Calculated properties

In the lab, CaHfO3 (Pnma) shows a formation enthalpy of -433 kcal/mol (298 K). According to PBEsol, calcium hafnate (CaHfO3) (R-3) has a formation energy of -3.40 eV per atom.